{"compound": "SrRuIr₂Ga₄", "space_group": "R3̄m", "system": "Au replacing Ru, on 1 of 4 sublattice sites", "method": "r²SCAN-L", "density of electronic states g(E) within roughly 0.4 eV on either side of the Fermi level [states/eV per atom]": 0.378}
{"compound": "TiVWFeCo₈", "space_group": "Cm", "method": "PET-OMat-S (machine-learned potential)", "K_0 [GPa]": 181}